Simulation summary

## Pb3CdS4 (Pm-3m)
SCAN+rVV10 results
formation energy from the elements: -0.59 eV per atom

## GaTa2C MAX phase, Cl(C), sublattice concentration 1/8
HSE results
density of states within about 0.4 eV of the Fermi energy: 0.279 states/eV per atom

## (0001) Mo6Ta surface (R-3m), 6.4-Å-thick slab
vdW-DF2 results
workfunction: 4.33 eV

## CdZn3Se2Te2 (R3m)
GGA-PBEsol results
formation energy from the elements: -0.50 eV per atom